the Bethe-Salpeter equation for an X-ray absorption spectrum (on r2SCAN's bands) run on tetrafluorophosphorane (PHF4) (No. 14) finished: X-ray absorption cross section at the first maximum of the phosphorus K edge from the Bethe–Salpeter equation = 0.57 Mb